DFT results

[GGA-PBEsol] NiAl (Pm-3m), ledge along [001] on the (110)-oriented surface, stepped (320) surface, terraces 10.1 Å across, non-reconstructed one-layer step, edge termination of second-lowest PBEsol formation energy with chemical potentials halfway between their limits, most undercoordinated atom Ni (8 neighbors), depleted in Al by 0.5 atoms per repeat length relative to bulk and terraces, values for the Ni with 11 neighbors inside a 2.98 Å radius: displacement u⊥ from the bulk lattice site (normal to the vicinal plane, positive outwards) = -0.01 Å, mean signed deviation of bond lengths from their bulk values = -0.4 %, mean energy of the filled d states (EF set to zero) = -1.94 eV
[r2SCAN meta-GGA] TiN (Fm-3m), (111) surface plane, slab thickness 17.1 Å, surface cell 1×1, ions relaxed, plane spacing d = 1.22 Å at the cut, as-cut terminations N and Ti, N side, N atom nearest the vacuum (remark: r2SCAN probably overstates the clean faces' magnetism): z − z_bulk (z along the outward surface normal) = -0.23 Å, in-plane shift Δr∥ from the bulk lattice site = 0.00 Å, q_Bader = -1.34 e, nearest N–Ti separation = 1.887 Å, magnetic moment on the atom = 0.00 μ_B
[GGA-PBEsol] Mo (Im-3m), step along [001] on the (110) surface, unreconstructed, one layer high, from the vicinal (210) surface with terraces 6.6 Å wide, for the Mo atom with 11 neighbours within 3.25 Å: displacement u⊥ from the bulk lattice site (normal to the vicinal plane, positive outwards) = -0.04 Å, mean signed deviation of bond lengths from their bulk values = -0.3 %, mean energy of the filled d states (EF set to zero) = -2.24 eV
[GGA-PBEsol] Cu (Fm-3m), ledge along [1-10] on the (110)-oriented surface, unreconstructed monolayer-high step modeled by a (7 7 -1) vicinal slab with 12.5 Å terraces, site-averaged over Cu having 11 neighbors within a radius of 3.03 Å: displacement u⊥ from the bulk lattice site (normal to the vicinal plane, positive outwards) = 0.03 Å, mean signed deviation of bond lengths from their bulk values = -0.4 %, mean energy of the filled d states (EF set to zero) = -2.82 eV
[GGA-PBEsol] Ru (P63/mmc), ledge along [-12-10] on the (10-10)-oriented surface, 6-fold coordinated Ru atom (cutoff 3.15 Å) on the unreconstructed (30-31) vicinal surface, monolayer-high steps, 12.7 Å wide terraces with closely spaced top two planes, edge termination second lowest in PBEsol energy, with 6-fold coordinated Ru as its least coordinated atom: displacement u⊥ from the bulk lattice site (normal to the vicinal plane, positive outwards) = -0.23 Å, mean signed deviation of bond lengths from their bulk values = -4.0 %, mean energy of the filled d states (EF set to zero) = -2.46 eV
[GGA-PBEsol] RuAl (Pm-3m), step along [011] on the Al-ended (100) surface, unreconstructed, one layer high, from the vicinal (2 -1 1) surface with terraces 4.2 Å wide, lowest-energy edge termination in PBEsol at midway chemical potentials, whose least coordinated atom is Al with 6 neighbours, stoichiometric, for the Al atom with 6 neighbours within 3.09 Å: displacement u⊥ from the bulk lattice site (normal to the vicinal plane, positive outwards) = -0.17 Å, mean signed deviation of bond lengths from their bulk values = -2.4 %
[r2SCAN meta-GGA] Be (P63/mmc), (01-12) surface plane, slab thickness 15.8 Å, relaxed 1×1 surface cell, interlayer spacing at the cut 0.44 Å, Be at a depth of 2.18 Å from the outermost atom: z − z_bulk (z along the outward surface normal) = -0.05 Å, in-plane shift Δr∥ from the bulk lattice site = 0.07 Å, minimum Be-Be distance = 2.189 Å
[GGA-PBEsol] MoSi2, ledge along [1-10] on the (110)-oriented surface, C11b structure, unreconstructed, one layer high, from the vicinal (2 2 -1) surface with terraces 15.6 Å wide, lowest-energy edge termination in PBEsol at midway chemical potentials, whose least coordinated atom is Si with 5 neighbours, with 1 more Si atom per period than the crystal and its terraces would have, for the Si atom with 9 neighbours within 3.13 Å: displacement u⊥ from the bulk lattice site (normal to the vicinal plane, positive outwards) = 0.19 Å, mean signed deviation of bond lengths from their bulk values = 1.3 %